Calculated properties

[r2SCAN] HfC (Fm-3m), Cl_{i}, another low site, Cl takes a site of C and pushes that atom out, Cl next to 6 Hf and 6 C, host C displaced off the lattice sites, 0.04 Å from the nearest ideal C site: d_min(Cl-Hf) = 2.52 Å, d_min(Cl-C) = 2.77 Å